Calculated properties

niobium nickel silicide (NbNi$_{2}$Si$_{2}$) in I4/mmm / DFT (PBEsol) / DOS near E$_{F}$ (about ±0.2 eV) 0.580 states/eV per atom / Voigt–Reuss–Hill shear modulus 87.52 GPa / polycrystalline Young's modulus (Hill) 230.4 GPa / elastic stiffness c11 283.9 GPa / elastic stiffness c12 165.5 GPa / elastic stiffness c13 163.1 GPa
zinc tin selenide (ZnSnSe) in P3m1, with the lattice vectors of HgSnSe / AM05 / DOS near E$_{F}$ (about ±0.2 eV) 0.287 states/eV per atom / mean magnitude of the group velocity on the Fermi surface 6.231 10⁵ m/s
WVSi$_{2}$C$_{4}$ in P3m1 / vdW-DF-cx / DOS near E$_{F}$ (about ±0.2 eV) 0.391 states/eV per atom
titanium tantalum silicide (Ti$_{3}$Ta$_{3}$Si$_{4}$) in Amm2 / optB86b-vdW / DOS near E$_{F}$ (about ±0.2 eV) 0.336 states/eV per atom
intermetallic HfTaMo$_{2}$ in Fm$\bar{3}$m / SCAN / DOS near E$_{F}$ (about ±0.2 eV) 1.109 states/eV per atom / mean magnitude of the group velocity on the Fermi surface 5.549 10⁵ m/s
CaLaCu4 in Imm2 / DFT (PBEsol) / DOS near E$_{F}$ (about ±0.2 eV) 0.563 states/eV per atom / Voigt–Reuss–Hill shear modulus 24.33 GPa / polycrystalline Young's modulus (Hill) 65.43 GPa / polycrystalline Poisson's ratio ν (Hill average) 0.345 / v$_{L}$ (polycrystal) 3.974 km s⁻¹ / v$_{t}$ (polycrystal) 1.934 km s⁻¹
cobalt silicide (Co$_{3}$Si) in P6$_{3}$/mmc, -1.2% uniaxial deformation along [0001] / DFT (PBEsol) / DOS near E$_{F}$ (about ±0.2 eV) 1.116 states/eV per atom / energy relative to the unstrained structure 2.116 meV per atom / σ (uniaxial, tension positive) -5.554 GPa
scandium nickel silicide (Sc$_{2}$Ni$_{2}$Si) in Immm, biaxially strained by -0.75% in the (001) plane / HSE12s / DOS near E$_{F}$ (about ±0.2 eV) 0.500 states/eV per atom / energy relative to the unstrained structure 1.422 meV per atom / mean biaxial stress (tension positive) -1.940 GPa
intermetallic YNiAuZn in R3m, biaxially strained by +0.75% in the (0001) plane / DFT (PBEsol) / DOS near E$_{F}$ (about ±0.2 eV) 0.560 states/eV per atom / mean magnitude of the group velocity on the Fermi surface 5.339 10⁵ m/s / energy relative to the unstrained structure 1.109 meV per atom / mean biaxial stress (tension positive) 1.214 GPa
Ta$_{2}$AsP in Pmc2$_{1}$ / hybrid DFT (HSE06) / DOS near E$_{F}$ (about ±0.2 eV) 0.280 states/eV per atom
Sr$_{2}$Ru$_{4}$Si$_{2}$AsP in Amm2, uniaxially strained by -3% along [010], zero transverse strain / optB88-vdW / DOS near E$_{F}$ (about ±0.2 eV) 0.456 states/eV per atom
gold yttrium telluride (AuYTe$_{2}$) in R3m / r2SCAN+D3(BJ) / DOS near E$_{F}$ (about ±0.2 eV) 0.430 states/eV per atom / mean magnitude of the group velocity on the Fermi surface 1.407 10⁵ m/s